Calculated properties

| crystal | space group | system | functional | result |
|---|---|---|---|---|
| Sr2MgAg | P4/mmm, #123 | Sn-for-Mg substitution (Sn_Mg), substituted fraction x = 1/8 | DFT (r2SCAN) | density of states within about 0.4 eV of the Fermi energy 0.739 states/eV per atom |
| AlGa3As3Sb | Cm | - | hybrid DFT (HSE06) | calculated E_gap 0.8 eV |
| cadmium oxide | Fm-3m, #225 | neutral O self-interstitial (O_i), in the oxygen-rich limit, using a cell of 32 atoms | DFT (r2SCAN) | defect formation energy 1.7 eV |
| Ni5Cu7 | P3m1 | Pd substituting for Cu (site 1 of 7), 14.3% Pd | DFT-LDA | density of states within about 0.4 eV of the Fermi energy 1.064 states/eV per atom; spin polarisation of the electronic states near the Fermi level -36.36 %; largest local spin magnetic moment μ_spin 0.643 μB |